Computed values

Formula, System, Method, Remark, Migration volume (positive if pressure raises the barrier) [Å3], "Biaxial strain sensitivity of the activation energy for migration, (001) plane, tension positive [meV/%]", "Minimum strain derivative of the migration barrier over orientations, uniaxial stress along [100] (tensile strain positive) [meV/%]", "Highest change in migration barrier per unit tensile strain over all orientations, uniaxial stress along [100] [meV/%]"
rhombohedral LAO, "In interstitial migration, path: the lowest for long-range travel within one plane, charge +1", r2SCAN, "rough, as the host's stress is far from linear; depends on the cell's size; a rival form or path lies close; not checked against measurements", 6.1, -255, -318, 79